First-principles data

compound	space group	system	theory	remark	result
Al1 Cu1 Ge1 S4	I-4	vacancy on the Ge sublattice	r2SCAN with HSE06 band edges	further charges may be stable	number of unpaired electrons (q = +1) 1; number of unpaired electrons (q = 0) 0.00; number of unpaired electrons (q = -1) 1; number of unpaired electrons (q = -2) 0.00; number of unpaired electrons (q = -3) 1
Mg2GeO4	Pnma	Mg on Ge's site	r2SCAN with HSE06 band edges	further charges may be stable	number of unpaired electrons (q = 0) 2; number of unpaired electrons (q = -1) 1; number of unpaired electrons (q = -2) 0.00